DFT results

## the gas-phase dissociative electron attachment e⁻ + SbH → Sb⁻ + H
B2GP-PLYP-D3(BJ)//ωB97X-D3(BJ) results
remark: not checked against measurements
minimum energy thermochemically required for the reaction at 0 K: 1.44 eV

## bare monoclinic ZrO2(-111), surface Zr atom (bonded to 6 O and H; 0.9 Å below the adsorbate-free surface's top heavy atom) beside reacted B2H6 (rearranged), coverage 0.75 per nm²
HSE06 ΔSCF on r²SCAN+rVV10 geometries results
remark: its lab check passed, but had no case like this; its calibration, in a metal, may not carry over; other products may be lower; less sure for a transition metal in a compound
Zr 3d5/2 core-level binding energy (CLBE, from the surface's pre-adsorption vacuum level, aligned to one measured peak): 186.80 eV

## gas-phase reaction AlCl3(PH3) → AlCl3 + PH3
r²SCAN-D4//PBE0-D3(BJ) results
remark: this method missed its lab check
bond dissociation enthalpy (BDE) at 298 K: 80.3 kJ/mol

## dissociation of adsorbed Al(C2H5)Br2 into adsorbed AlBr2 and C2H5 on the Al-terminated Al3Ta(110) surface
rev-vdW-DF2 results
remark: the saddle is mainly another motion than the bond's breaking
dTS(Al-C), breaking bond: 3.33 angstrom
abs(ν_imag) at the TS, rigid slab: 16 1/cm
net adsorbate charge at the transition state from Bader analysis: -1.14 e
ZPE correction to the forward barrier: -0.01 eV

## pseudomorphic Zn on Fe(100)
rev-vdW-DF2 results
remark: the same calculation in r2SCAN+rVV10 missed its lab check on wetting; the program warned about an electronic state
subsurface burial energy of the first monolayer, per atom (negative if burial is favored): 1.11 eV

## splitting of the silicon model compound Si(OH)3-SiH3 at the Si-Si bond by HF in water, 1 further explicit water, etchant at 1 mol/L, an alternative to the lowest path found, associative path
PBE0-D3(BJ)/SMD//B3LYP-D4 results
remark: this method missed its lab check
largest free energy barrier at 25 °C measured from the reactants or any preceding minimum: 103.6 kJ/mol

## coincidence interface of Cu(111) with Ru(0001), 13:12 coincidence cell, rotation angle 16.1°, Ru strained by -2.7% and -2.7%
r²SCAN+rVV10 results
remark: the same calculation in r2SCAN missed its lab check; an idealized interface
interfacial work of adhesion: 3.95 J/m^2

## pristine (0001) facet of α-phase Al2O3, surface Al atom (bonded to 3 O, and to F of the adsorbate; 0.3 Å above the adsorbate-free surface's top heavy atom) beside intact adsorbed SiF4, surface coverage 0.73 nm⁻²
PBEsol ΔSCF on r²SCAN+rVV10 geometries results
remark: its lab check passed, but had no case like this; partly dissociated, with a bond stretched by over 18%; its calibration, in a metal, may not carry over; a bond of the surface opens
Al 2p3/2 core-level binding energy (CLBE, from the surface's pre-adsorption vacuum level, aligned to one measured peak): 78.89 eV

## gas-phase reaction CoF2 + H2 → CoHF + HF
transition-state theory on ωB97M(2)//PBE0-D3(BJ) results
remark: not checked against measurements; the saddle lies below the separated products; oxidative addition wasn't searched
log10(k_obs/s⁻¹) under pseudo-first-order conditions, 100 Pa co-reactant, 200 °C: -5.5
log10(k_obs/s⁻¹) under pseudo-first-order conditions, 100 Pa co-reactant, 300 °C: -3.7
log10(k_obs/s⁻¹) under pseudo-first-order conditions, 100 Pa co-reactant, 400 °C: -2.4

## cyclo[C(CH2CH3)CH2CH2CH2CH]* → cyclo[C(CH2CH3)CH2CH2CHCH]* + H* on Si-terminated IrSi(011) (b < a < c)
RPBE//rev-vdW-DF2 results
remark: not checked against measurements
ΔE of reaction with adsorbates at infinite separation: -0.14 eV

## Mo(110) (clean surface), reaction SiH2(NEt2)2 → C8H21N2Si* + H* (by C-H scission; SiH2(NEt2)2 = bis(diethylamino)silane) at a full inhibitor layer of aniline (bound by aniline → C6H6N* + ½ H2; 2.6 per nm²), 1.54 nm² surface unit cell
r²SCAN+rVV10 results
q_Bader of the reacting C atom at the transition state: -0.22 e
q_Bader of the reacting H atom at the transition state: -0.20 e

## gaseous HfFCl2, name: dichlorofluorohafnium
B2GP-PLYP-D3(BJ)//ωB97X-D3(BJ) results
remark: not checked against measurements
vertical IE: 8.13 eV
adiabatic ionization potential: 7.86 eV
EA_vert: 1.29 eV
electron affinity (adiabatic): 1.32 eV
vertical detachment energy of the anion: 1.45 eV

## N1 Ti1, rhenium substitutional on titanium
r2SCAN results
remark: not checked against measurements
Ω_rel: 0.7 Å^3
biaxial strain coefficient of the formation energy, (001) plane, tensile strain positive: -20 meV/%
slope of defect formation energy vs. axial tensile strain, uniaxial stress in the [100] direction: -8 meV/%

## dissociation of adsorbed CH3NH2 into adsorbed CH3 and NH2 on the Si-terminated NiSi2(111) surface
RPBE//rev-vdW-DF2 results
reaction barrier measured from the adsorbed reactant: 1.83 eV
TS energy vs. gas-phase reactant: 1.34 eV

## H3O⁺-mediated Ge–Te bond hydrolysis in GeH2(OH)–TeGeH3 (GeTe cluster model) in aqueous solution, 3 additional explicit water molecules, 1 M etchant, associative pathway, not the lowest path found
ωB97M-V/C-PCM//B3LYP-D4 results
remark: this method missed its lab check; probably too high, as the hydronium must stay beside the bond
largest free energy barrier at 25 °C measured from the reactants or any preceding minimum: 134.1 kJ/mol

## one Sr atom on free-standing pristine monolayer 1H-MoS2
RPBE on r²SCAN+rVV10 geometries results
remark: the same calculation in r2SCAN+rVV10 missed its lab check
binding energy at the most stable site, relative to the free atom (positive = bound): 0.54 eV
energy at the top of the pass-through barrier, relative to the atom far from the sheet: 6.40 eV

## in-layer Cu interstitial defect in free-standing ML 2H-MoTe2
rev-vdW-DF2 results
remark: such values missed their lab check
(+/0) CTL above the VBM: 0.44 eV
(+/0) CTL below the CBM: 0.67 eV
ε(+1/0) − E_vac: -4.64 eV
(0/−) CTL above the VBM: 1.02 eV
(0/−) CTL below the CBM: 0.09 eV
ε(0/-1) − E_vac: -4.06 eV

## Al3Ti [I4/mmm], Al vacancy, the 2b Al site, D022 structure
PBEsol + defect scattering theory results
remark: not checked against measurements
direction-averaged residual resistivity per atomic percent in the dilute limit: 15.4 μΩ cm per at.%

## amorphous WO3 with an OH density of 4.1 nm⁻², as a model of native W oxide, reaction H2 → H* + H*, 1.46 nm² surface unit cell
r²SCAN+rVV10 results
remark: this method missed its lab check on barriers; one patch of a glass that a learned potential made
Ea from the adsorbed state: 1.74 eV
transition-state energy referenced to the reactants at infinite separation: 1.65 eV

## wet-etch step in which aqueous HF2⁻ cleaves the Si-Si bond of SiH2-SiH2 in the SiH2(SiH2)4 ring representing amorphous silicon, plus 3 explicit H2O, etchant conc. 1 M, proceeding associatively
ωB97M-V/C-PCM//B3LYP-D4 results
remark: this method missed its lab check; no saddle was found, so a constrained structure stands in for it
G(TS3) − G(separated reactants) at 25 °C for forming the Si–F bond with 2 H transfers: 79.2 kJ/mol

## amorphous HfO2 surface bearing 6.7 OH groups per nm², reaction O-H* + HfCp(NMe2)3 → O-Hf(C5H5)(NMe2)2* + HNMe2 (HfCp(NMe2)3 = (cyclopentadienyl)tris(dimethylamido)hafnium) at a full inhibitor layer of isopropanol (bound by iPrOH + OH* → C3H7O* + H2O; 5.0 per nm²), 10 Pa gas pressure, 1.19 nm² cell
transition-state theory on rev-vdW-DF2//r²SCAN+rVV10 results
remark: not checked against measurements; a surface atom is drawn up, over an unknown barrier; from a constrained structure, not a true saddle; one patch of a glass that a learned potential made; with estimated vibrations
common logarithm of the forward reaction rate coefficient (per second, from the adsorbed state) at 250 °C: -54.3

## amorphous 1:1:4 indium-gallium-zinc oxide, In atom (bonded to 6 O; 2.72 Å from the defect) at interstitial H (charge -1; as a hydroxyl; nearest metals Ga at 2.5 Å, In at 2.5 Å, In at 2.6 Å, In at 2.7 Å and Zn at 2.8 Å)
LAK on r²SCAN geometries results
remark: such values missed their lab check, which had only other elements; a learned potential made the glass; it may ionize in a larger cell; metals trap two of the electrons, and in HSE06 such forms are almost never as stable as charge +1; includes a lasting rearrangement of the glass
¹¹⁵In NMR quadrupolar coupling parameter C_Q: 164 MHz

## gaseous FeI(CO)3, name: tricarbonyliodoiron
r²SCAN-D4//ωB97X-D3(BJ) results
remark: not checked against measurements; a ground state's spin is unsure; probably a little low, as the bonds to iodine come out too short
EA_vert: 1.71 eV
vertical detachment energy of the anion: 3.28 eV

## an antiparallel bilayer of SnSe2 in AbC AcB stacking, under a vertical pressure of 8 GPa, sites lettered from the bottom, anions in capitals
HSE06 on r²SCAN+rVV10 geometries results
remark: not checked against measurements
calculated band gap: 1.10 eV

## Ti(CH3)2Cp2 adsorbed on Si-terminated C54-TiSi2(111) precovered with 8.8 Si per nm², 1.82 nm² surface supercell
rev-vdW-DF2 results
remark: this method missed its lab check on clean surfaces; a pose with a barely broken bond is lower; an adsorbed state may be short-lived; the search may have missed a lower arrangement of the layer
E_ads (negative if bound): -0.68 eV
adsorption energy difference from the bare surface (positive if weaker): -0.01 eV

## reaction AlCpI2* → AlCpI* + I* on Al/Co-terminated CoAl(110)
optB88-vdW//rev-vdW-DF2 results
remark: the same calculation in rev-vdW-DF2 missed its lab check; close to its periodic image, so may depend on the cell's size; the barrier may be far too high, as the path may not begin at the reactant's lowest pose; no saddle was found on the path
highest energy on the proposed pathway, relative to the vapour-phase reactant: -3.44 eV

## cubic diamond (C), substitutional chlorine, charge +2, spin 1/2, about C3v symmetry, nucleus: C with 4 C at 1.54 to 1.55 Å, 2.54 Å from the atom with the most spin, mean of 6 alike
HSE06 results
isotropic HFCC for ¹³C: 6.52 MHz
b(¹³C) (where A∥ = a + 2b): 1.08 MHz
site spin magnetisation (Voronoi-cell integration): 0.006 electrons
atomic s spin population ρs (PAW sphere): 0.001 electrons
net p-electron spin within the atom's projector augmented-wave sphere: 0.004 electrons

## O4 Si1 Zr1 [No. 141], gadolinium substitutional on silicon
DD-RSH-CAM results
remark: the carriers may be the host's own; a charge may not be stable; this method missed its lab check; 4f levels left out
(3+/2+) CTL above the VBM: 1.13 eV
(3+/2+) CTL below the CBM: 6.85 eV

## gas-phase dissociation BMe2⁺ → BMe + CH3⁺
ωB97M-V//ωB97X-D3(BJ) results
remark: not checked against measurements
dissociation energy at 0 K: 6.99 eV

## WCl4 [C2/m]
rev-vdW-DF2 results
remark: not checked against measurements; has imaginary modes
harmonic ΔG of formation from W(s) + Cl2(g) at 200 °C and 1 bar Cl2: -0.689 eV per atom
harmonic ΔG of formation from W(s) + Cl2(g) at 300 °C and 1 bar Cl2: -0.625 eV per atom
harmonic ΔG of formation from W(s) + Cl2(g) at 400 °C and 1 bar Cl2: -0.562 eV per atom

## m-phase ZrO2 (P21/c), Sc dopant at 6.25% of cation sites, O vacancies at 1.56% (charge-compensating) and 1.56% (uncompensated) of O sites, unstressed, disorder represented by a single Zr30Sc2O62 quasirandom cell
PBEsol results
remark: not checked against measurements
shortest axis of the pseudocubic unit cell: 5.131 angstrom
intermediate edge length of the pseudocubic cell: 5.201 angstrom
longest cell edge in the pseudocubic setting: 5.287 angstrom

## H-covered Si(110) surface, apart from the reacting sites, reaction PH3(g) → PH2* + H* (dissociative adsorption) at two top atoms that surface each other across a trough (bare Si and bare Si), surface cell area 1.25 nm²
RPBE//r²SCAN+rVV10 results
remark: not checked against measurements
energy of adsorption before reaction, with negative values for bound states: -0.50 eV
ΔE_rxn from the separated reactants to the product: -1.97 eV